Simulation summary

| formula | system | method | remark | activation energy from the local Arrhenius slope for gaseous product desorption at 250 °C [eV] | common logarithm of k_des in s⁻¹ for the volatile product at 250 °C |
|---|---|---|---|---|---|
| amorphous SiO₂ surface with an OH density of 4.1 nm⁻² | reaction C2F3O2* + H* → CF3COOH at a full inhibitor layer of CF3COOH (bound by CF3COOH + OH* → C2O2F3* + H2O; 3.4 per nm²), 1.45 nm² of surface per supercell | transition-state theory on ωB97M-V//r2SCAN+rVV10 | r2SCAN+rVV10 missed its lab check on layers' densities and losses; one patch of a glass that a learned potential made; the adsorbed product is no minimum; the slab has a lower form | 0.60 | 11.4 |